DFT results

## Rb$_2$K$_3$NpS$_6$ in C2/m
r2SCAN+rVV10 results
nearest-neighbour bond length d(Np–S): 2.49 Å
nearest-neighbour bond length d(K–S): 3.07 Å
nearest-neighbour bond length d(Rb–S): 3.24 Å